First-principles data

- amorphous HfAl2O5 network, reaction Hf-O + H2 → Hf-H + H-O of one molecule with one Hf-O bond, at one 2 Å bond picked as typical, with the attacked Hf bonded to 7 O, and the leaving O to 1 Al and 2 Hf at angles of 103° and 121° to the bond, before the molecule comes: r2SCAN+rVV10 (remark: a learned potential made the glass) q_Bader(attacked Hf) 2.61 e, partial charge (Bader) on the leaving O -1.42 e